Ca3VO4 [I4/mmm] / r²SCAN+U / bulk modulus 130 GPa
nickel bismuthide (NiBi) [Cmcm] / GGA-PBEsol / bulk modulus 104 GPa
K2Sc6Se6S3 [P2/m] / r²SCAN / bulk modulus 58 GPa
Th2CoGe2 [C2/m] / r²SCAN / bulk modulus 96 GPa
Mg2PtGa3 [Cmcm] / r²SCAN / bulk modulus 94 GPa
AgTaO3 [Pnma] / GGA-PBEsol / bulk modulus 186 GPa
Ir2Ga [P2/m] / r²SCAN / bulk modulus 275 GPa
NiHf(BO3)2 [Pnn2] / r²SCAN+U / bulk modulus 136 GPa